Computed values

Formula, Space group, Case, Method, Remark, Result
monoclinic HfO2, P21/c, "silicon dopant on a hafnium site, net charge -2 e", hybrid DFT (HSE06), -, nearest-neighbor Si–O distance 1.75 Å; k_stretch(Si–O) for the nearest O 8.8 eV/Å²; d(Si–O) for the 2nd closest O atom 1.76 Å; k_stretch(Si–O) for the 2nd closest O atom to Si 8.2 eV/Å²; Si–O distance (3rd nearest O atom) 1.83 Å; k_stretch(Si–O) for the 3rd nearest O 4.7 eV/Å²
amorphous InGaZnO4 (a-InGaZnO4), -, "Zn atom (bonded to 4 O; 2.77 Å from the defect) at an O vacancy (charge +2; the missing O was bonded to 1 Ga and 2 Zn; nearest metals Zn at 1.9 Å, Ga at 2.1 Å, Zn at 2.6 Å, Zn at 2.8 Å and Zn at 3.3 Å)", LAK on r2SCAN geometries, such values missed their lab check; a learned potential made the glass, ⁶⁷Zn quadrupole coupling C_Q (eQV_zz/h) 11.3 MHz
Fe adatom on a freestanding 2H-WS2 monolayer, -, -, hybrid DFT (HSE06), "such sites, shapes and spins missed their lab check", "Fe atom height h relative to the outer atomic plane of the sheet at charge 0 1.51 Å; q_Bader(Fe), charge state 0 0.51 e"
wurtzite InN, P63mc, "zinc dopant on an indium site, charge state -1, free-carrier scattering neglected, defect concentration 1 × 10²⁰ cm⁻³", PBEsol (partly with r2SCAN force constants) + T-matrix and Boltzmann transport, the same calculation in r2SCAN missed its lab check on dopants that give free carriers; the host's gap nearly or wholly closes in this functional, mean inverse phonon lifetime at 0.5 THz from the defect mass difference alone 0.0039 ns⁻¹; mean inverse phonon lifetime at 1 THz from the defect mass difference alone 0.062 ns⁻¹; mean inverse phonon lifetime at 1.5 THz from the defect mass difference alone 0.31 ns⁻¹; mean inverse phonon lifetime at 2 THz from the defect mass difference alone 1.1 ns⁻¹; mean inverse phonon lifetime at 3 THz from the defect mass difference alone 11 ns⁻¹; mean inverse phonon lifetime at 4 THz from the defect mass difference alone 26 ns⁻¹
cubic rocksalt (B1) Al0.83Sc0.17N with 8.33% gallium substitution on the cation sublattice, -, "zero stress, one Al36Sc8Ga4N48 special quasirandom structure (SQS)", DFT (LDA), the same calculation in HSE06 missed its lab check, calculated bandgap energy (counting any defect levels) 2.15 eV
β-Ga2O3, C2/m, "S on O's site, threefold (two octahedral Ga neighbors) O site, neutral, 1e20 defects/cm³, 300 K, relaxation-time approximation", r2SCAN + T-matrix and Boltzmann transport, this method missed its lab check, frequency up to which the spectral thermal conductivity integrates to 50% of κ_lat 2.2 THz; Λph at 50% cumulative κph 88 nm
non-crystalline CaMgSi2O6, -, "reaction Si-O + H2O → Si-OH + H-O of one molecule with one Si-O bond, one typical bond, r(Si–O) = 1.59 Å, CN(attacked Si) = 4 O, CN(leaving O) = 1 Si + 2 Ca, θ at O = 129°, 130° relative to the bond", r2SCAN+rVV10, a learned potential made the glass, "calculated gamma-point energy gap of the simulation cell before exposure to the molecule 4.73 eV; calculated Γ-point electronic gap of the cell in the initial state (molecule in place, not yet reacted) 4.68 eV"
amorphous Si3N4 with 4.3 NH2 and 4.3 NH per nm², -, "reaction N-H* + Ru(EtCp)2 → N-Ru(EtCp)* + EtCpH (Ru(EtCp)2 = bis(ethylcyclopentadienyl)ruthenium) at a full inhibitor layer of benzotriazole (bound by benzotriazole + NH2* → C6H4N3* + NH3; 3.4 per nm²), less one molecule per cell,, 1.16 nm² cell, gas at 10 Pa", transition-state theory on ωB97M-V//r2SCAN+rVV10, not checked against measurements; its edge-sharing tetrahedra may be unusually reactive; one patch of a glass that a learned potential made; the slab has a lower form; with estimated vibrations, "log10(r_net / s⁻¹) per site at 150 °C, competing reactions neglected -25.7; log10(r_net / s⁻¹) per site at 250 °C, competing reactions neglected -20.5; log10(r_net / s⁻¹) per site at 350 °C, competing reactions neglected -17.5"
dissociation of adsorbed CH2OH into adsorbed HCHO and H on Mo(321), -, -, harmonic transition-state theory on optB88-vdW//rev-vdW-DF2, the same calculation in rev-vdW-DF2 missed its lab check on barriers, "log10 k_fwd (s⁻¹) at 200 °C 8.3; log10 k_fwd (s⁻¹) at 300 °C 9.1; log10 k_fwd (s⁻¹) at 400 °C 9.7; log10(k_rev/s⁻¹) at 300 °C, per site at unit coverages -2.2"
an N vacancy near the interface of h-BN on monolayer WSe2, -, "1.9 Å into the h-BN from interface 1, total charge +2, reaction: H in the N vacancy → the vacancy + H on a nearby anion", r2SCAN+rVV10, one path at one site in one model; only H's modes are counted; not checked against measurements, "ZPE correction to the forward barrier (H) -0.045 eV; change in forward barrier height due to zero-point energy, deuterated -0.032 eV; zero-point shift of the backward barrier, protium -0.178 eV; zero-point contribution to the barrier of the back reaction with deuterium -0.126 eV; zero-point energy of the products minus that of the reactants, with hydrogen 0.133 eV; ZPE(final state) − ZPE(initial state), D isotope 0.094 eV"
wurtzite GaN, P63mc, "gallium antisite on the nitrogen site, charge -2, atom: N with 4 Ga at 1.90 to 1.99 Å, 3.3 Å from the defect", r2SCAN ΔSCF, such values missed their lab check, N 1s XPS chemical shift relative to the defect-free host -1.08 eV; initial-state N 1s binding-energy shift with respect to the pristine crystal -0.98 eV; final-state contribution to the N 1s core-level shift relative to the perfect crystal -0.10 eV
[Co(C2O4)(H2O)4]⁺(aq), -, "octahedral, singlet, ligand bound by 2 carboxyl O; ligand, in any protonation state: oxalate", ωB97M-V/SMD//B3LYP-D4 with no outer waters, -, IAO net charge q(Co) 1.48 e; intrinsic atomic orbital charge on the oxalate ligand -1.31 e; average net charge per water ligand from IAO population analysis 0.21 e; intrinsic atomic orbital (IAO) charge of the most positive hydrogen 0.453 e
interstitial O2 molecule in amorphous In-Ga-Zn oxide (In:Ga:Zn = 10:1:1), -, "cavity-adjacent site, triplet η¹-O2 when q = 0, terminal O not metal-coordinated, bound O at r(In–O) = 2.43 Å, EC − EF = 0, relative to O2(g)", hybrid DFT (HSE06), "a learned potential made the glass; not checked against measurements, and a related check on crystals missed; without dispersion; one site in one model", energy of formation for charge state 0 1.66 eV; energy of formation for charge state -1 1.15 eV; energy of formation for charge state -2 0.95 eV
the gas-phase dissociation GeMe2(SiH3) → GeMe2 + SiH3, -, -, r2SCAN-D4//ωB97X-D3(BJ), not checked against measurements; a structure keeps a stray imaginary mode, BDE(0 K) 1.99 eV
diamond cubic Si, -, "copper substitutional, charge -2, spin 1/2, about Cs symmetry, nucleus: Si with 4 Si at 2.36 Å, 7.54 Å from the atom with the most spin, mean of 2 alike", r2SCAN on HSE06 geometries, the isotropic part lacks core polarization, A_iso(²⁹Si) -20.1 MHz; anisotropic HF interaction constant b for ²⁹Si (defined by A∥ = a + 2b) -2.47 MHz
AlH3(ads) on Al3Ti(110) with Al termination, -, -, RPBE//rev-vdW-DF2, the same calculation in rev-vdW-DF2 missed its lab check, "surface binding energy of the adsorbate, Eb (negative if bound) -1.57 eV; formation energy relative to Al(s) and H2(g) -0.27 eV"